Fe4Al3 (space group I4/mmm), +4.5% uniaxial strain along [001]; PBEsol; total magnetic moment per atom 1.01 μB per atom
Pt5Al (space group P4/mmm); PET-OMAD-S (machine-learned potential); volume per atom 14.7 Å3/atom
LiVCoAl (space group F-43m); PET-OMat-S+D3(BJ) (machine-learned potential); Γ-point frequency of the computational cell's topmost phonon branch 550.2 cm⁻¹
Cd4MgS4Se (space group R3m), +2.4% biaxial strain in the (11-20) plane; HSE06; calculated bandgap energy 1.60 eV
Pb2SeTe (space group P4/nmm), +2.4% biaxial strain in the (001) plane; r²SCAN; volume per atom 33.7 Å3/atom
titanium(IV) selenide (space group P6_3mc), +1.6% biaxial strain in the (0001) plane; PBEsol+DMFT; max. long-lived d moment (PM state) 0.072 Bohr magnetons; largest instantaneous d-shell magnetic moment 1.457 Bohr magnetons; mass enhancement m*/m 1.102
Nb2Pb intermetallic (space group I4/mmm); HSE06; B_0 158 GPa
magnesium aluminum niobium oxide (Mg4AlNbO8) (space group F-43m); PBEsol; formation energy -2.86 eV per atom
AlBN2 (space group R3m), at 4.5 GPa; LDA; volume per atom 7.9 Å3/atom
TiAgInSn (space group Pmmm), on the lattice of ZrAgInSn; OFR2; density of states N(E) averaged over approximately E_F ± 0.2 eV 0.523 states/eV per atom; mean carrier speed at the Fermi energy 4.371 10⁵ m/s
Sr2Sn4Te5S (space group C2/m); PBEsol; v_t (polycrystal) 1.927 km s⁻¹; Debye temperature Θ_D from the average sound velocity 202.4 K
Zn2CdHgS3Se (space group Pm), -1.2% biaxial strain in the (001) plane; HSE06; longest center-to-vertex distance in the Cd coordination polyhedron 2.564 Å; strain perpendicular to the (001) plane 1.137 %
Nb4SiCN2 (space group Pmm2); rev-vdW-DF2 (remark: doubtful: the average over energy may be far from the value at the Fermi level itself, and can even change the other way); density of states N(E) averaged over approximately E_F ± 0.2 eV 0.446 states/eV per atom
zirconium monotelluride (space group P4/nmm), -2.4% biaxial strain in the (001) plane; LDA; lowest q = 0 optical phonon frequency ν_opt (minus sign if imaginary) 78.59 cm⁻¹
V2Rh3 intermetallic (space group Immm), at 4 GPa; PBEsol; lowest q = 0 optical phonon frequency ν_opt (minus sign if imaginary) 96.70 cm⁻¹
Cu2As (space group Fm-3m); PBEsol; calculated bandgap energy 0.00 eV
RhCo3Zn4 intermetallic (space group P4/mmm); HSE06 (remark: doubtful: the cell isn't fully relaxed); calculated bandgap energy 0.00 eV
Au2CuSn intermetallic (space group R3m), -0.5% biaxial strain in the (10-10) plane; HSE06; density of states N(E) averaged over approximately E_F ± 0.2 eV 0.268 states/eV per atom; mean carrier speed at the Fermi energy 11.81 10⁵ m/s; strain energy per atom -1.010 meV/atom; mean in-plane stress σ_∥ (positive = tensile) -0.013 GPa
ZrTaSeTe3 (space group P3m1), -0.5% biaxial strain in the (0001) plane; HISS+SOC; density of states N(E) averaged over approximately E_F ± 0.2 eV 0.393 states/eV per atom
calcium trisulfide (space group P-42_1m); HSE06; volume per atom 20.5 Å3/atom
tungsten titanium nitride (WTi3N4) (space group Cmm2); PBEsol; ρ 8.310 g/cc; mean nearest-neighbor separation 2.111 Å; cell length a 5.441 Å; b 5.697 Å; cell parameter along the c axis 4.945 Å; mean bond length between the Ti site and its 6 nearest neighbours 2.138 Å
SbGa2Al3As6 (space group P3m1); HSE06 (remark: doubtful: the gap is so narrow that the bands may be inverted); electron effective mass 0.64 m_e
BaTiO3 (space group R-3), on the lattice of BaZrO3; DD-r2SCANH; calculated bandgap energy 5.85 eV; vs experiment: unstrained BaTiO3 (tetragonal, P4mm): band gap = 3.2 eV (approximate)
In2Ga2S3Se (space group Cm), +3% biaxial strain in the (100) plane; r2SCAN+D3(BJ); cell length a 15.96 Å; b 3.871 Å; cell parameter along the c axis 6.725 Å; ρ 4.392 g/cc; mean nearest-neighbor separation 2.414 Å; minimum first-shell coordination distance d_min of Ga 2.329 Å